DFT results

According to HSE, VHf2NbO8 (Cmm2) has a magnetic moment per atom of 0.17 μB per atom.
According to HSE, Mn8Sn (I4/mmm, No. 139) has an average volume per atom of 11.3 Å^3/atom.
At the PET-OMat-S (machine-learned potential) level, Lu6PtIn2 (P-62m) shows a bulk elastic modulus of 57 GPa.
According to GGA-PBEsol, Sr3Ca5Ni2S12 (R32, No. 155) (-1.6% biaxial strain in the (11-20) plane) has a ΔE vs. the undeformed cell of 3.511 meV per atom and an average in-plane stress (tensile positive) of -1.596 GPa.
According to r2SCAN-L, neptunium monophosphide (P-6m2, No. 187) has a magnetic moment per atom of 1.99 μB per atom.
According to r²SCAN, Na3AuTe2 (I4_132, No. 214) (+3.6% uniaxial strain along [111], other dimensions held) (remark: doubtful) has a directional harmonic mean hole mass ⟨1/mh*⟩⁻¹ of 2.743 m0.
According to PET-MAD-S 1.6 (machine-learned potential), RaSb2O6 (P-31m, No. 162) (+3% biaxial strain in the (0001) plane) has a ΔE vs. the undeformed cell of 19.88 meV per atom and an average in-plane stress (tensile positive) of 6.424 GPa.
At the HSE06+D3(BJ) level, CaZnAsI (R-3m, No. 166) shows an average electron effective mass of 0.17 m0.
At the evGW0@r2SCAN level, KScSe2 (P4/mbm) shows a theoretical band gap of 2.59 eV.
According to rev-vdW-DF2, Sn3VS3Se5 (P3m1) has a magnetic moment per atom of 0.13 μB per atom.
At the AM05 level, TiNiCo2 (P4/mmm, No. 123) shows a magnetic moment per atom of 0.41 μB per atom.
According to LDA, SrPdFeAl5 (Imm2) has a magnetic moment per atom of 0.07 μB per atom.